DFT results

tetragonal MnFeNi6 (P4/mmm), uniaxial strain ∥ [001]: +1.6%, transverse dimensions constant by GGA-PBE → mean distance to the nearest neighbour 2.514 Å, shortest distance from Ni to its first shell of neighbours 2.513 Å, longest distance from Ni to its first shell of neighbours 2.559 Å
trigonal NbSiC2 (P3m1) by MACE-MPA-0 (machine-learned potential) → volume 12.3 Å³ per atom